{"formula": "SrSbO2Cl", "sg": "Cmcm", "xc": "vdW-DF2", "remark": "doubtful: it includes the strain energy of another functional's geometry", "ΔHf [eV per atom]": -2.36}
{"formula": "CsPo", "sg": "P6₃/mmc, No. 194", "xc": "DFT-PBEsol", "ΔHf [eV per atom]": -0.74}
{"formula": "Li₃O₄V", "sg": "P2/c, No. 13", "xc": "DFT-PBEsol", "ΔHf [eV per atom]": -2.37}
{"formula": "BMg₂Pt₆", "sg": "Fm3̄m, No. 225", "xc": "optB86b-vdW", "remark": "doubtful: it includes the strain energy of another functional's geometry", "ΔHf [eV per atom]": -0.65}
{"formula": "B₄TaW₂", "sg": "Immm, No. 71", "xc": "hybrid DFT (HSE06)", "remark": "doubtful: it includes the strain energy of another functional's geometry", "ΔHf [eV per atom]": -0.53}
{"formula": "LaSeCl", "sg": "Pnma", "xc": "DFT-PBEsol", "ΔHf [eV per atom]": -2.26}
{"formula": "ordered Sb₂S₁.₅Te₁.₅", "sg": "P2/m, No. 10", "xc": "rMS-RPBEl", "remark": "doubtful: it includes the strain energy of another functional's geometry", "ΔHf [eV per atom]": -0.07}
{"formula": "MgRh₂Ta", "sg": "P4/mmm, No. 123", "xc": "DFT-PBEsol", "ΔHf [eV per atom]": -0.53}
{"formula": "Cu2CrSe4", "sg": "P-42m", "xc": "hybrid DFT (HSE06)", "remark": "doubtful: it includes the strain energy of another functional's geometry", "ΔHf [eV per atom]": -0.15}
{"formula": "Ti4C2O", "sg": "C2/m", "xc": "MACE-MPA-0 (machine-learned potential)", "ΔHf [eV per atom]": -1.31}
{"formula": "AsH₃K₃Na₃P₂", "sg": "R3, No. 146", "xc": "DFT (r2SCAN)", "ΔHf [eV per atom]": -0.43}
{"formula": "AlGaIn₄Sb₆", "sg": "P3m1, No. 156", "xc": "hybrid DFT (HSE06)", "ΔHf [eV per atom]": -0.22}